Calculated properties

1. SiH2Br2(a) → SiHBr2(a) + H(a) on the Mo(111) facet: r²SCAN+rVV10//rev-vdW-DF2 (remark: the same calculation in rev-vdW-DF2 missed its lab check; it probably has a faster way to split; the saddle is mainly another motion than the bond's breaking; further bonds break past the saddle) reaction barrier measured from the adsorbed reactant 0.02 eV, apparent activation barrier, referenced to the gas-phase reactant -0.99 eV
2. reaction Rh(acac)(CO)2* → Rh(acac)(CO)* + CO* on Rh(111) precovered with 10.2 Si per nm², 1.57 nm² cell, acac: acetylacetonate: r²SCAN+rVV10//rev-vdW-DF2 (remark: the same calculation in rev-vdW-DF2 missed its lab check on clean surfaces' barriers; the slab's lower magnetic state isn't used) reaction barrier measured from the adsorbed reactant 0.88 eV, apparent activation barrier, referenced to the gas-phase reactant -2.81 eV